DFT results

According to r2SCAN ΔSCF on r2SCAN+rVV10 geometries, an F atom (bonded to C, and to Hf of the surface) of intact adsorbed CH3F on hydroxylated monoclinic HfO2(-111), with 2.3 terminal OH and 2.3 bridging OH per nm² (coverage 0.76 per nm²) (remark: its lab check passed, but had no case like this) has a binding energy E_b of the fluorine 1s level with respect to the vacuum level of the surface without adsorbates (calibrated to one measured line) of 692.51 eV.